DFT results

* diamond-cubic germanium, Cr_Ge, at the measured lattice, charge -1, spin 3/2, about C3v symmetry, nucleus: Cr with 4 Ge at 2.45 to 2.46 Å, part of the defect and with the most spin: HSE06 (remark: not checked against measurements; may be spin-contaminated; sensitive to the k-mesh; rough, as it's sensitive to the k-mesh) eQV_zz/h at the ⁵³Cr nucleus 29.2 MHz, quadrupolar asymmetry parameter ηQ 0.00
* diamond cubic silicon (#227), Zn_Si–Cr_i complex, charge +1, spin 3/2, about C3v symmetry, nucleus: Cr with 1 Zn at 2.45 Å and 9 Si at 2.57 to 2.87 Å, part of the defect and with the most spin: DD-PBE0 on HSE06 geometries (remark: not checked against measurements; may be spin-contaminated) eQV_zz/h at the ⁵³Cr nucleus 1.74 MHz